amorphous InGaZnO4 with a low mass density of 5.24 g cm⁻³, Ga atom (bonded to 4 O at 1.80 to 1.87 Å), quenched sample no. 1, free of defects
functional: HSE06 on r²SCAN geometries
remark: such values missed their lab check; a learned potential made the glass
quadrupole coupling C_Q of ⁷¹Ga: -14.7 MHz